Computed values

Compound & Symmetry & Case & Theory & Remark & Result \\
\hline
SrSnO$_{3}$ (strontium stannate) & #74 & - & hybrid DFT (HSE06) & - & longest distance from O to its first shell of neighbours 2.056 Å \\
C28H30O2S2 & P-1 & - & HSE06+D3 & - & longest distance from O to its first shell of neighbours 1.216 Å \\
Gd2S3-type yttria & - & - & hybrid DFT (HSE06) & - & longest distance from O to its first shell of neighbours 2.688 Å \\
Mg$_{2}$VO$_{3}$ & #71 & -1% strain applied along the [010] axis & hybrid DFT (HSE06) & - & longest distance from O to its first shell of neighbours 2.160 Å; mean transverse strain 0.198 % \\
R-niobium(V) oxide & - & (010) biaxial strain, ε = +2% & hybrid DFT (HSE06) & - & longest distance from O to its first shell of neighbours 2.238 Å; strain normal to the (010) plane -1.303 % \\
NiVO$_{4}$ & #13 & pressurized to 6 GPa & DFT (r2SCAN) & - & longest distance from O to its first shell of neighbours 1.995 Å; change in volume -2.661 % \\
W$_{3}$CrO$_{12}$ & #8 & pressurized to 20 GPa & DFT (r2SCAN) & - & longest distance from O to its first shell of neighbours 2.012 Å; change in volume -9.567 % \\
Sr$_{2}$CoN$_{2}$O$_{8}$ & #12 & pressurized to 2 GPa & DFT (r2SCAN) & doubtful: the cells may be in different spin or electronic states, so their differences needn't come from the stated change & longest distance from O to its first shell of neighbours 1.440 Å; change in volume -3.785 % \\
CF-type monocalcium aluminate & - & pressurized to 12 GPa & DFT (r2SCAN) & - & longest distance from O to its first shell of neighbours 1.938 Å; change in volume -5.085 % \\
P4SeO7 & P-1 & at 8 GPa & rev-vdW-DF2 & - & longest distance from O to its first shell of neighbours 1.727 Å; change in volume -21.74 % \\
moganite (SiO2) & C2/c & +0.8% biaxial strain in the (010) plane & DFT (r2SCAN) & - & longest distance from O to its first shell of neighbours 1.622 Å; strain normal to the (010) plane 0.059 % \\
Mg$_{2}$SnO$_{4}$ (magnesium orthostannate) & #12 & +1.5% strain applied along the [100] axis & DFT (r2SCAN) & - & longest distance from O to its first shell of neighbours 2.133 Å; mean transverse strain -0.357 % \\
orthorhombic mercury(II) oxide & - & -2.4% strain applied along the [010] axis & r2SCAN+D3(BJ) & - & longest distance from O to its first shell of neighbours 2.069 Å; mean transverse strain 0.559 % \\
C11H13ClN2O & P-1 & - & HSE06+D3 & - & longest distance from O to its first shell of neighbours 1.004 Å \\
Mo$_{2}$O$_{2}$ICl$_{7}$ & #1 & (100) biaxial strain, ε = +0.75% & r2SCAN+rVV10 & - & longest distance from O to its first shell of neighbours 1.699 Å; strain normal to the (100) plane -0.292 % \\
LaY$_{2}$O$_{4}$ & #63 & (001) biaxial strain, ε = -1.5% & DFT (r2SCAN) & - & longest distance from O to its first shell of neighbours 2.556 Å; strain normal to the (001) plane 1.369 % \\
Ca2MnO3 & Immm & - & DFT (r2SCAN) & - & longest distance from O to its first shell of neighbours 2.409 Å \\
C$_{5}$H$_{6}$IN$_{3}$O$_{2}$ & #19 & pressurized to 0.5 GPa & r2SCAN+D3(BJ) & - & longest distance from O to its first shell of neighbours 1.230 Å; change in volume -3.634 % \\
alpha-La$_{2}$WO$_{6}$ & - & (001) biaxial strain, ε = -0.75% & DFT (r2SCAN) & - & longest distance from O to its first shell of neighbours 2.615 Å; strain normal to the (001) plane 0.716 % \\
C$_{10}$HgMn$_{2}$O$_{10}$ & #2 & pressurized to 1.5 GPa & r2SCAN+rVV10 & - & longest distance from O to its first shell of neighbours 1.148 Å; change in volume -7.787 % \\
BaSr3O8 & Pmm2 & - & DFT (r2SCAN) & - & longest distance from O to its first shell of neighbours 1.515 Å \\
TiSi$_{3}$O$_{8}$ & #10 & (001) biaxial strain, ε = +1% & DFT (r2SCAN) & - & longest distance from O to its first shell of neighbours 1.994 Å; strain normal to the (001) plane -0.941 % \\
Fe$_{2}$P$_{2}$O$_{7}$ (ferrous pyrophosphate) & #12 & -0.5% strain applied along the [010] axis & hybrid DFT (HSE06) & - & longest distance from O to its first shell of neighbours 1.558 Å; mean transverse strain 0.119 % \\
ScO$_{2}$ (scandium dioxide) & #12 & (001) biaxial strain, ε = -2.4% & hybrid DFT (HSE06) & - & longest distance from O to its first shell of neighbours 2.171 Å; strain normal to the (001) plane 2.370 % \\